First-principles data

hexagonal RaInSn<sub>4</sub> (P6/mmm) | r2SCAN+rVV10 | ρ 7.29 g/cc | decomposition energy (negative if stable) 52 meV atom⁻¹ | E<sub>coh</sub> 3.32 eV/atom | electronic density of states at the Fermi level N(E<sub>F</sub>) 0.45 per eV per atom